Simulation summary

IrGe2 (Fm-3m), (110) surface, 16.7 Å film by v2-sregTM -> work function 4.7 eV
YCoGe2 (Cmcm), (001) surface, 8.2 Å film by DFT (r2SCAN) -> work function 4.3 eV